DFT results

With r2SCAN meta-GGA, we obtain for CuNb3B4 in Pmmm, No. 47 a ΔHf of -0.66 eV/atom.

With DFT (PBEsol), we obtain for GaAg2BaAs in I4mm, No. 107 a resistivity of a square wire of width 8 nm at 300 K of 38.3 μΩ·cm.